{"compound": "ordered In₀.₅Ga₀.₅Se", "space_group": "#156", "system": "+3% shear strain between [11-20] and [0001]", "method": "r2SCAN+rVV10", "energy relative to the unstrained cell [meV/atom]": 0.708, "shear stress [GPa]": 0.271}
{"compound": "NiRuZrSi₂", "space_group": "#119", "method": "DFT (r2SCAN)", "resistivity from phonons at 300 K (in the basal plane) [μΩ cm]": 26.02, "resistivity from phonons at 300 K (along c) [μΩ cm]": 14.24, "electron-phonon coupling constant λ": 0.364, "electrons' mean free path at 300 K [nm]": 6.855}